Computed values

compound & case & theory & remark & barrier height from the separately adsorbed reactants [eV] \\
\hline
RuF5(a) + Si(CH3)3(a) → RuF4(a) + SiF(CH3)3(a) on a Ru(0001) surface & - & rev-vdW-DF2 & this method missed its lab check; a lower minimum lies just before the saddle; further bonds break past the saddle & 0.48 \\
the reaction Ir(MeCp)(chd)* + O* → Ir(cyclo[CH2CHCHCHCHCH])(MeCp)* + OH* on Ir(111) precovered with 7.4 O per nm² & 1.61 nm² cell, chd: 1,3-cyclohexadiene & optB88-vdW//rev-vdW-DF2 & the same calculation in rev-vdW-DF2 missed its lab check on clean surfaces' barriers; an adsorbed state may be short-lived; the barrier may be too high, as the path starts above the reactants' lowest state & 0.76 \\
the reaction cyclo[C(CHCH)CHCHCHCH]* + O* → cyclo[C(CCH)CHCHCHCH]* + OH* on Mo(110) & - & rev-vdW-DF2 & this method missed its lab check & 1.75 \\
reaction RhCp(CO)2* + O* → RhCp(CO)* + CO2* on Rh(211) & - & RPBE//rev-vdW-DF2 & a bond is so stretched that an adsorbate may be little more than its pieces; the saddle is only one stage's, and another may be higher; the barrier may be far too high, as the path may not begin at the reactant's lowest pose; DFT didn't follow the whole path & 2.01 \\